Calculated properties

| crystal | symmetry | case | method | remark | result |
|---|---|---|---|---|---|
| rhombohedral CNi3 | - | ε_[11-20] = -1%, uniaxial | r²SCAN+rVV10 | - | electronic DOS in a window of about ±0.2 eV centered on the Fermi energy 0.623 states/eV per atom; energy difference ΔE with respect to the unstrained lattice 0.499 meV atom⁻¹; uniaxial normal stress (compression negative) -1.652 GPa |
| C2NbTa | #160 | - | HSE06 | - | electronic DOS in a window of about ±0.2 eV centered on the Fermi energy 0.049 states/eV per atom |
| IrLa6O12 | #148 | +2.4% [0001] uniaxial strain, lateral dimensions fixed | r2SCAN | - | maximum local spin moment 1.407 Bohr magnetons; energy difference ΔE with respect to the unstrained lattice 5.545 meV atom⁻¹; uniaxial normal stress (compression negative) 4.386 GPa |
| Ga4NP2Sb | P-4m2 | - | r2SCAN | without LO-TO splitting | highest Γ-point phonon frequency 439 1/cm |
| AlPbRe | #129 | - | WC | doubtful: it includes the strain energy of another functional's geometry | ΔH_f 0.25 eV per atom |
| CaO6P2Pd | #146 | - | WC | - | electron effective mass m* 0.63 mₑ |
| GeN4Sc2Zn | #82 | - | PBEsol | - | isotropic shear modulus μ (Hill approximation) 52.57 GPa; VRH Young's modulus 142.1 GPa; elastic stiffness c11 204.0 GPa; elastic stiffness c12 135.9 GPa; elastic stiffness c13 140.0 GPa |
| Al4In3P7 | #160 | ε_[1-100] = +3.6%, uniaxial | PET-OMAD-S (machine-learned potential) | - | cell volume per atom 22.8 A^3/atom |